Simulation summary

Crystal	Space group	System	Functional	Remark	Result
PtLi8	I4/mmm	-3.6% (001) biaxial strain	PBEsol	-	DOS within ~0.2 eV of EF 0.392 states/eV per atom; energy relative to the unstrained structure 3.203 meV atom⁻¹; direction-averaged in-plane stress σip (positive for tension) -0.818 GPa
Ga2PN	Amm2	-	LDA	-	DOS within ~0.2 eV of EF 0.024 states/eV per atom
Zr8Rh	I4/mmm	-	BEEF-vdW	doubtful	DOS within ~0.2 eV of EF 1.473 states/eV per atom
YCoAlGa	Cmc21	-	r2SCAN	-	DOS within ~0.2 eV of EF 0.723 states/eV per atom; VRH shear modulus G 48.92 GPa; VRH Young's modulus 125.9 GPa; Hill-averaged Poisson ratio 0.286; longitudinal wave velocity of the polycrystalline aggregate 5.288 km/s; S-wave velocity of the polycrystalline material 2.893 km/s
NbW7	P4/mmm	16 GPa	PBEsol	-	DOS within ~0.2 eV of EF 0.370 states/eV per atom
ScCo3B2	P6/mmm	-	PBEsol	-	DOS within ~0.2 eV of EF 0.511 states/eV per atom
CoReSe4	Cmmm	-	LAK	-	DOS within ~0.2 eV of EF 0.672 states/eV per atom
TiNi6Si	P4/mmm	keeping the VNi6Si lattice	PBEsol	-	DOS within ~0.2 eV of EF 0.392 states/eV per atom